Simulation summary

According to PBEsol on rescaled r2SCAN geometries, interstitial chlorine (Cl_i) diffusion in V (space group Im-3m) (remark: not checked against measurements; run without spin, though r2SCAN would give the crystal moments) has an activation barrier for 3D migration neglecting zero-point vibrational energy of 0.71 eV and an activation energy for three-dimensional migration including r2SCAN zero-point energy of 0.69 eV.